We ran PET-OMat-S (machine-learned potential) on a Cl-for-B substitution (Cl_B) (site 1 of 3) in hP12-tungsten diboride (space group P6_3/mmc, No. 194) (1 in 32) and found that its substitution energy is 5.87 eV.
When BiSb2Te3 (space group P3m1, No. 156) is calculated with PBE+D3, the calculated gap between filled and empty levels is 0.114 eV.
We ran GGA-PBE on a (10-10) thin film of CrGeTe2 (about 11 Å thick (on the ordered crystal's own axes), with Se for the outermost Te) (remark: doubtful: the cell may not be fully relaxed) and found that its mean distance to the nearest neighbour is 2.768 Å, its height between the outermost atoms is 9.220 Å and its distance from a replaced site to the nearest atom of the rest of the film is 2.691 Å.
When a freestanding sheet of CuFeI4 (copper iron iodide) (space group P2/m, No. 10) (1 layer) is calculated with rev-vdW-DF2, the energy of formation is -0.32 eV/atom.